{"compound": "bare Pt(111) surface", "system": "ordered monolayer of the phosphonic acid C6H2F5O3P (R-PO(OH)2 → RPO3H* + ½ H2, R = pentafluorophenyl), 4.28 molecules/nm², 2 per cell", "method": "rev-vdW-DF2", "remark": "this kind of calculation missed its lab check; such changes were mostly too negative", "change in work function on coating [eV]": -0.44}